First-principles data

* CoPd5 (space group Cmmm): HSE magnetic moment per atom 0.7 μB/atom
* CuSiAsS (space group R3m): r²SCAN formation enthalpy -0.4 eV atom⁻¹